La3STe2 (P-3m1) / r2SCAN+SOC / formation energy: -2.02 eV/atom
CoIn2 (P4/mmm) / SevenNet-0 (machine-learned potential) / shear modulus (Hill average): 23.13 GPa / Young's modulus (Hill average): 64.18 GPa / elastic constant C11: 124.0 GPa / elastic constant C12: 67.36 GPa / elastic constant C13: 78.42 GPa / elastic constant C33: 176.2 GPa
CaMgTl2Cl6 (R-3) / MACE-MPA-0 (machine-learned potential) / volume: 28.0 Å³/atom
BaPdGe3 (I4mm), -3% uniaxial strain along [110], other dimensions held / LDA / density of states within about 0.2 eV of the Fermi level: 0.350 states/eV per atom / energy relative to the unstrained cell: 8.688 meV/atom / uniaxial stress, positive in tension: -4.585 GPa
Y4ZnGa3 (P4/mmm) / PET-OMat-S (machine-learned potential) / lowest optical phonon at the zone centre (negative if imaginary): 62.98 cm⁻¹
MgPb3S2Se2 (R3m) / LDA / formation energy: -0.85 eV/atom
Ge2PtSiSr (Fmm2) / HSEsol / volume: 19.2 Å³/atom
Zr2CO (R-3m), at 6 GPa / MS0 / volume: 12.3 Å³/atom
CGe3Pb2Sn2 (Pmm2) / MS2 / density of states within about 0.2 eV of the Fermi level: 0.184 states/eV per atom
C3Si2Ta (P6_3mc) / optB88-vdW / formation energy: -0.07 eV/atom
orthorhombic GePd / PBEsol / density of states within about 0.4 eV of the Fermi level: 0.270 states/eV per atom / highest zone-centre vibration of the computed cell: 238.0 cm⁻¹
Ge2SSe3 (P-3m1) / LDA / density of states within about 0.4 eV of the Fermi level: 0.340 states/eV per atom